Calculated properties

dissociative attachment process e + ZnClI → I + ZnCl⁻ in the gas phase by PBE0-D3(BJ)//ωB97X-D3(BJ) (remark: not checked against measurements) => thermochemical threshold energy at 0 K 1.18 eV
N_O in amorphous In-Ga-Zn-O (In:Ga:Zn = 4:1:1), site: O, original bonds: O–In 2.04 Å, O–In 2.09 Å, O–In 2.12 Å by HSE06 (relaxed in HSE06) (remark: a learned potential made the glass; not checked against measurements, and a related check on crystals missed; one site in one model) => transition level below conduction band (0/-1) 0.15 eV, transition level above valence band (0/-1) 2.18 eV
monoclinic β-Ga2O3 (C2/m) with 1.67% of the Ga atoms replaced by Hf (6.3×10²⁰ cm⁻³), uncharged dopants in a regular array, each next to 6 oxygen atoms, r2SCAN lattice as before doping, SOC ignored by TASK on r2SCAN geometries (remark: the same calculation in HSE06 missed its lab check) => Fermi level above the valence band edge 4.853 eV, rise of the absorption edge 0.801 eV, optical effective mass of the electrons 0.410 m_e, unscreened plasma energy 1.46 eV
zinc-blende GaAs (F-43m), vacancy of Ga, charge 0, spin 3/2, about C3v symmetry, nucleus: Ga with 4 As at 2.45 to 2.47 Å, 2.46 Å from the atom with the most spin, mean of 3 alike by r2SCAN on HSE06 geometries => net spin on the atom (in its Voronoi cell) 0.020 electrons
BH3 adsorbed on hydroxylated α-Al2O3(0001), with 15.3 bridging OH per nm², coverage 0.73 per nm², intact by r2SCAN+rVV10 (remark: not checked against measurements) => adsorption energy (against half a free B2H6 molecule) -0.62 eV
reaction 1/2 [IrCl3]2(g) + 1/2 (CH3)2NNH2(g) → Ir(s) + HCN(g) + 3 HCl(g) by optB88-vdW//rev-vdW-DF2 (remark: this method missed its lab check, putting depositions too far uphill) => electronic reaction energy -0.28 eV, reaction free energy with each gas at 1 bar (200 °C) -2.67 eV, reaction free energy with each gas at 1 bar (300 °C) -3.09 eV, reaction free energy with each gas at 1 bar (400 °C) -3.50 eV
GaH3⁻ formation through loss of neutral PH3 in DEA to gaseous GaH3(PH3) by r2SCAN-D4//ωB97X-D3(BJ) (remark: not checked against measurements) => thermochemical threshold energy at 0 K 0.11 eV
solid Ni(tmeda)(C8H4F3O2S)2 (C8H4F3O2S has SMILES O=C(C=C([O-])C(F)(F)F)c1cccs1), molecular crystal, space group P21/c, Z = 4 in the primitive cell by r2SCAN+rVV10//rev-vdW-DF2 (remark: the same calculation in rev-vdW-DF2 missed its lab check on differences between like compounds) => static sublimation energy (no vibrations) 172.3 kJ/mol, sublimation enthalpy at 298 K (estimated as the static energy minus 2RT) 167.4 kJ/mol
methylated amorphous SiO2 with 2.8 × 10¹⁴ Si-CH3/cm² and 1.4 × 10¹⁴ OH/cm² (SiOCH model), reaction O-H* + Ru(tmm)(CO)3 → O-Ru(CO)3(tmm·H)* (Ru(tmm)(CO)3 = tricarbonyl(trimethylenemethane)ruthenium) at a full inhibitor layer of (dimethylamino)dimethyl(3,3,3-trifluoropropyl)silane (bound by SiMe2(C2H4CF3)(NMe2) + H* → SiC5H10F3* + C2H7N; 0.7 per nm²), 1.45 nm² periodic slab model by HSE06-D3(BJ)//r2SCAN+rVV10 (remark: not checked against measurements; includes a rearrangement of the surface; one patch of a glass that a learned potential made; the slab may have a lower form) => reaction energy (from the separated reactants to the adsorbed products) 0.57 eV
potassium interstitial in amorphous LaAlO3, net charge +1, mean of per-cell minimum-energy sites by r²SCAN (remark: a learned potential made the glass) => Bader charge of K 0.82 e, net spin moment 0 μB
Mo/N-terminated β-Mo2N(001) with adsorbed Mo(NH2)Cl2 by optB88-vdW//rev-vdW-DF2 (remark: the same calculation in rev-vdW-DF2 missed its lab check; some starts fell apart, so it may be short-lived) => formation energy (against Mo(s), HCl(g), NH3(g) and H2(g)) -4.10 eV
a-BN (sp²), one NH3 molecule, at one cell's bottleneck, in a ring of 7 B and 7 N atoms, centred 1.29 Å from the nearest atom of the undisturbed glass, closest contact N to B 1.45 Å by PBE0-D3(BJ) on r2SCAN+rVV10 geometries (remark: not checked against measurements; the glass is a bond-switching model; bonds of the glass change; for the intact gas, which may also react with the glass; a lower path may be missing) => barrier to permeation (highest point of the easiest path through the glass, relative to the free gas) 2.74 eV, barrier to diffusion (highest point of the easiest path through the glass, relative to the lowest site) 4.24 eV
isolated neutral B–Kr atom pair, head-on impact, CM-frame energies, lowest electronic state obtained by scalar-relativistic r2SCAN (remark: not checked against measurements) => distance of closest approach (at 1 eV) 2.006 Å, distance of closest approach (at 3 eV) 1.678 Å, distance of closest approach (at 10 eV) 1.355 Å, distance of closest approach (at 30 eV) 1.093 Å, distance of closest approach (at 100 eV) 0.810 Å, distance of closest approach (at 300 eV) 0.564 Å
gaseous bis(1-dimethylamino-2-methyl-2-propoxo)germanium (Ge(dmamp)2), N atom (bonded to 3 C and Ge), isolated gas-phase molecule by r2SCAN+rVV10 => shortest bond length N-C 1.46 Å, longest bond length N-C 1.47 Å, bond length N-Ge 2.29 Å
interstitial H in amorphous Ga2O3, 180-atom sample no. 1 by HSE06 (relaxed in HSE06) (remark: a learned potential made the glass; the activation energy is too high, to judge by measurements) => long-range migration barrier from the deepest site (charge +1) 1.48 eV
Ru(0001) with 1 ML of H in fcc sites, N atom (in C8H25N4Ti, which has no bond to the surface; bonded to H, 2 C and Ti) of reacted Ti(NMe2)4 (turned into C8H25N4Ti (with H from the slab, with no bond to the surface)), adsorbate coverage of 0.99 per nm² by r2SCAN ΔSCF on r2SCAN+rVV10 geometries (remark: its lab check passed, but had no case like this; other products may be lower; the hole is probably overscreened in this small cell; a charge-transfer final state, so the main line may lie higher) => core-level N 1s binding energy (from the Fermi level, calibrated to one measured line) 400.85 eV
gas-phase DI process e⁻ + Mo(C2H4)(CO)4 → 2e⁻ + Mo(C2H4)(CO)3⁺ + CO by ωB97M-V//ωB97X-D3(BJ) (remark: not checked against measurements; far from the other functionals) => thermochemical threshold energy at 0 K 8.76 eV
NiAl (Pm-3m), substrate-free layer, 0.74 nm thick, parallel to the (111) plane, 9 atomic planes, Al termination on each side, ordered N adsorption on the top surface at 7.1 atoms nm⁻², [10-1] transport at 300 K by PBEsol on rescaled r2SCAN geometries (remark: not checked against measurements) => ballistic conductance per width (Fermi level shifted by -0.2 eV) 3.52 G₀/nm, ballistic conductance per width (Fermi level shifted by -0.1 eV) 4.24 G₀/nm, ballistic conductance per width (Fermi level shifted by +0.1 eV) 4.79 G₀/nm, ballistic conductance per width (Fermi level shifted by +0.2 eV) 4.34 G₀/nm
dissociation of an isolated SbFBr2 molecule into SbBr2 and F⁻ upon capture of a free electron by ωB97M-V//ωB97X-D3(BJ) (remark: not checked against measurements) => thermochemical threshold energy at 0 K 1.17 eV
w-ZnO with 4.17% Hf and 4.17% compensating vacancies on the cation sublattice, fully relaxed Zn44Hf2O48 supercell, one special quasi-random structure by r2SCAN+rVV10 (remark: not checked against measurements) => longitudinal sound speed along c at open circuit 5.54 km/s
reaction Co(Me-amd)2* + H* → Co(Me-amd)* + HMe-amd* on Al/Co-terminated CoAl(110), HMe-amd: N,N'-dimethylacetamidine, Me-amd: N,N'-dimethylacetamidinate by optB88-vdW//rev-vdW-DF2 (remark: this method puts whole depositions too far uphill) => reaction energy (each species adsorbed separately) 0.49 eV
TiPdGe (Pnma), r2SCAN structure, axes b < a < c by HSE (remark: its Fermi surface is small, so slight doping could change this greatly; this method found a gap on its coarse mesh, which may be false) => ballistic conductance per area (across the (111) plane) 0.0350 ×10¹⁵ S/m²
amorphous In-Ga-Zn oxide (In:Ga:Zn = 2:1:3), O atom (bonded to 2 In and 1 Zn; 3.01 Å from the defect) at an O vacancy holding one H (charge +1; as H on metal; the missing O was bonded to 2 In and 1 Zn; nearest metals Zn at 1.8 Å, In at 2.0 Å, In at 2.3 Å, In at 3.3 Å and Zn at 3.5 Å) by HSE06 on r2SCAN geometries (remark: such values missed their lab check; a learned potential made the glass) => quadrupole coupling C_Q of ¹⁷O 5.49 MHz
the gas-phase dissociative electron attachment e⁻ + F3NO → NF3⁻ (much stretched) + O by ωB97M-V//ωB97X-D3(BJ) (remark: not checked against measurements) => thermochemical threshold energy at 0 K 1.62 eV